First-principles data

Crystal  Symmetry  System  Functional  Calculated electronic band gap [eV]
AlBN2  R3m  -  HSE06@PBE  4.49
PtSTe  P3m1  (11-20) surface, 5.8 Å film  GGA-PBE  0.00
Ge1 Hf2 O16 Si1 Ti4  I222, #23  -  HSE  3.89
FeCoO₄ (iron cobalt oxide)  P2/m, #10  two-dimensional (2D) nanosheet, 2 monolayers  PBE+D3(BJ)  0.00